Computed values

Task: estimate the rev-vdW-DF2 result for CH3OH adsorbed on Rh(111) precovered with 1.9 (MeCp) per nm² (1.57 nm² cell) (remark: this method missed its lab check on clean surfaces).
Answer: E_ad (negative = bound) -0.51 eV